HMg2N (Fd-3m, no. 227) was studied in HSE06, where its energy of formation equals -0.6 eV/atom.
Within r²SCAN, RbSe2Ti (C2/c, no. 15) is found to have an energy of formation of -1.4 eV/atom.
Within HSE06, BiS6Sb3 (P21/m, no. 11) is found to have an energy of formation of -0.3 eV/atom.
Within PET-OMat-S (machine-learned potential), BaAu2 (I41/amd) is found to have an energy of formation of -0.7 eV/atom.
ScAlTa2O8 (Cmmm) was studied in r²SCAN, where its energy of formation equals -3.3 eV/atom.
AgCoCs2I6 (P-3m1, no. 164) was studied in PBEsol, where its energy of formation equals -0.9 eV/atom.
Ge4IrNi4PdSi2 (I4mm, no. 107) was studied in LDA, where its energy of formation equals -0.2 eV/atom.
Within PBEsol, CoCu6Ni (R3m, no. 160) is found to have an energy of formation of 0.0 eV/atom.
Within r2SCAN+SOC, MgSc2Hf (R-3m) is found to have an energy of formation of 0.0 eV/atom.
Within SevenNet-0 (machine-learned potential), BaCuSbTe3 (P21/m, no. 11) is found to have an energy of formation of -0.7 eV/atom.
Within BLYP, ordered Ba1.5Sr1.5TaN3 (Pm, no. 6) (remark: doubtful: it includes the strain energy of another functional's geometry) is found to have an energy of formation of -1.2 eV/atom.
Within HSE06, Cu5Ru (C2/m, no. 12) (remark: doubtful: it includes the strain energy of another functional's geometry) is found to have an energy of formation of 0.2 eV/atom.
Within r2SCAN+D3(BJ), Pt3S3Se2Te (Cm, no. 8) is found to have an energy of formation of -0.5 eV/atom.
Within r2SCAN+SOC, AuInPd4 (C2/m, no. 12) (remark: doubtful: it includes the strain energy of another functional's geometry) is found to have an energy of formation of -0.4 eV/atom.
Within r²SCAN, InMg3O (Pm-3m, no. 221) is found to have an energy of formation of -1.1 eV/atom.
As4Cd6K3P2Rb3 (C2/m, no. 12) was studied in LAK (remark: doubtful: it includes the strain energy of another functional's geometry), where its energy of formation equals -0.5 eV/atom.
Cs2ZnSi (Cmcm) was studied in r²SCAN, where its energy of formation equals -0.1 eV/atom.
NpO5Se (P21/m, no. 11) was studied in MACE-MPA-0+D3(BJ) (machine-learned potential), where its energy of formation equals -2.0 eV/atom.
ScRhPtIn (I-4m2) was studied in r²SCAN, where its energy of formation equals -1.0 eV/atom.
BaO8Sr5Zr (Immm, no. 71) was studied in HSE06, where its energy of formation equals -3.0 eV/atom.
BaCuScSe3 (Cmcm, no. 63) was studied in r²SCAN, where its energy of formation equals -1.7 eV/atom.
Within PBEsol, orthorhombic FeSi2 is found to have an energy of formation of -0.6 eV/atom. In the lab, it shows a formation enthalpy of -81.2 kJ/mol (298 K).
Within r²SCAN, C5Ta4 (I4/m, no. 87) is found to have an energy of formation of -0.3 eV/atom.
Within r²SCAN, AsBaO6V (P312, no. 149) is found to have an energy of formation of -2.3 eV/atom.